RPBE//r2SCAN+rVV10 run on α-cristobalite SiO2(101) with 4.9 single silanols per nm², reaction O-H* + TiBr4 → O-TiBr3* + HBr (first ligand exchange), 1.63 nm² cell (remark: not checked against measurements) finished: binding energy of the reactant to the surface (negative if bound) = 0.30 eV, energy of the separated products relative to the separated reactants = 0.21 eV, E(adsorbed products before desorption) − E(separated reactants) = 0.23 eV, desorption energy of the gas-phase product = -0.02 eV
RPBE//r2SCAN+rVV10 run on Ru(0001)-(2×2)-O surface (0.25 ML, hcp sites), reaction HfCl4 → HfCl3* + Cl* (dissociative adsorption), A = 1.01 nm² per surface cell (remark: not checked against measurements) finished: E_ads of the unreacted molecule (negative = bound) = -0.32 eV, overall reaction energy, from the separated reactants to the product = -0.31 eV
r2SCAN+rVV10 run on clean Si(111)-2×2 with adatoms, reaction SiH3CH3(g) → SiH3* + CH3* (dissociative adsorption; SiH3 goes to the Si rest atom and CH3 to the Si adatom) at an adatom and the nearest rest atom (bare Si and bare Si), in-plane supercell area of 1.54 nm² (remark: not checked against measurements) finished: binding energy of the reactant to the surface (negative if bound) = -0.34 eV, ΔE from reactants at infinite separation to product = -2.03 eV
RPBE//r2SCAN+rVV10 run on Si0.5Ge0.5(100)-(2×1) surface, each dimer atom capped by one H, etch step (*Ge)2(*SiH)GeH + HF(g) → (*Ge)2(*SiH)GeF + H2(g) (HF replacing H), surface area of 1.22 nm² per cell (remark: not checked against measurements; one random arrangement of the alloy) finished: adsorption energy E_ads prior to reaction, with negative values for exothermic adsorption = 0.03 eV, net reaction energy including product desorption, relative to the separated reactants = -0.32 eV, energy of reaction from the isolated reactants to the adsorbed products, without desorption = -0.27 eV, product desorption energy = -0.04 eV
HSE06-D3(BJ)//r2SCAN+rVV10 with a ωB97M-V cluster correction run on NH2/NH-terminated β-Si3N4(0001) (6.0 NH2/nm², 6.0 NH/nm²), etch step (*N)2(*NH)SiBr + HF(g) → (*N)2SiBrF···*NH2 (HF adding across the Si-N back bond (to *NH)), simulation cell of 1.50 nm² (remark: not checked against measurements) finished: adsorption energy ΔE_ads of the unreacted species (more negative = more strongly bound) = -0.63 eV
rev-vdW-DF2//r2SCAN+rVV10 run on bare bixbyite In2O3(111), ligand transfer O* + COF2 → O-COF* + F*, which hands F to a top In atom (originally bonded to 5 O), 1.78 nm² cell (remark: not checked against measurements) finished: adsorption energy E_ads prior to reaction, with negative values for exothermic adsorption = -1.04 eV, reaction energy ΔE_r from the isolated reactants to the product = -1.00 eV
r2SCAN+rVV10 run on bare α-Al2O3(0001), ligand transfer O* + SO2Cl2 → O-SO2Cl* + Cl*, which hands Cl to a top Al atom (originally bonded to 3 O), 1.37 nm² cell (remark: not checked against measurements) finished: adsorption energy E_ads prior to reaction, with negative values for exothermic adsorption = -1.14 eV, reaction energy ΔE_r from the isolated reactants to the product = -2.67 eV
HSE06-D3(BJ)//r2SCAN+rVV10 with a ωB97M-V cluster correction run on Ge(111), with one H on each top Ge atom, etch step (*Ge)3GeH + H2O(g) → (*Ge)3Ge(OH) + H2(g) (H2O replacing H), 1.25 nm² cell (remark: not checked against measurements) finished: adsorption energy ΔE_ads of the unreacted species (more negative = more strongly bound) = -0.11 eV, energy of the separated products relative to the separated reactants = 0.06 eV, ΔE_rxn from isolated reactants to adsorbed products (before desorption) = 0.00 eV, desorption energy of the gas-phase product = 0.06 eV
r2SCAN+rVV10 run on hydroxylated HfO2 (monoclinic) (-111), 2.3 terminal + 2.3 bridging OH/nm^2, reaction (O)2Hf(NEtMe)2* + H2O → (O)2Hf(NEtMe)(OH)* + HNEtMe (co-reactant's ligand exchange; following O-H* + Hf(NEtMe)4 → O-Hf(NEtMe)3* + HNEtMe and then O-H* + O-Hf(NEtMe)3* → (O)2Hf(NEtMe)2* + HNEtMe; the grafted Hf is bonded to three O of the surface), A = 1.31 nm² per surface cell (remark: not checked against measurements) finished: E_ads of the unreacted molecule (negative = bound) = -1.40 eV, overall reaction energy, from separated reactants to separated products = 0.04 eV, best-site reaction energy including product desorption, from separated reactants to separated products (best of the sites found) = -0.71 eV, energy of reaction from isolated reactants to adsorbed products, before any product desorbs = -1.34 eV, desorption energy of the gaseous product = 1.38 eV
RPBE//r2SCAN+rVV10 run on bare GaN(10-10), etch step *NH + HBr(g) → Br (on 1 Ga) + *NH-H (HBr splitting its H-Br bond; once the site has reacted with 1 HBr), 0.99 nm² cell (remark: not checked against measurements) finished: adsorption energy ΔE_ads of the unreacted species (more negative = more strongly bound) = -0.08 eV, energy of the product state with respect to the non-interacting reactants = -1.15 eV
ωB97M-V//r2SCAN+rVV10 with a CCSD(T) cluster correction run on otherwise H-covered 4H-SiC(000-1), reaction SiH2(g) + CH3* → CH2(SiH3)* (insertion in a surface bond) at a surface C atom, a neighbouring C bears H, 0.98 nm² cell (remark: not checked against measurements; a structure isn't fully relaxed) finished: E_ads of the unreacted molecule (negative = bound) = -0.34 eV, overall reaction energy, from the separated reactants to the product = -2.25 eV
HSE06-D3(BJ)//r2SCAN+rVV10 run on monolayer h-BN, etch step F2(g) → F (near the surface, with no covalent bond to it) + F (on 1 B) (F2 breaking its F-F bond), simulation cell of 1.35 nm² (remark: not checked against measurements) finished: adsorption energy ΔE_ads of the unreacted species (more negative = more strongly bound) = 0.09 eV